First-principles data

bare amorphous HfO2, reaction [C6H5N]H* + Ru(EtCp)2 → [C6H5N]Ru(EtCp)* + EtCpH (Ru(EtCp)2 = bis(ethylcyclopentadienyl)ruthenium) at a full inhibitor layer of aniline (bound by aniline → C6H6N* + H*; 1.7 per nm²), 1.19 nm² cell
functional: rev-vdW-DF2//r2SCAN+rVV10
remark: not checked against measurements; one patch of a glass that a learned potential made
transition-state energy (relative to the separated reactants): 2.44 eV
reaction energy (from the separated reactants to the adsorbed products): 1.53 eV
reaction energy (from the separated reactants to the separated products): 2.05 eV

bare TiN(100) surface, reaction Cu(dmap)2 → Cu(dmap)* + dmap* (Cu(dmap)2 = bis(1-dimethylamino-2-propoxo)copper), cell footprint 1.78 nm²
functional: RPBE//r2SCAN+rVV10
remark: r2SCAN+rVV10 missed its lab check on barriers; a higher saddle may lie on the way; a lower path may exist; a structure isn't fully relaxed; the adsorbed molecule has a nearly broken bond
activation barrier (from the adsorbed state): 0.43 eV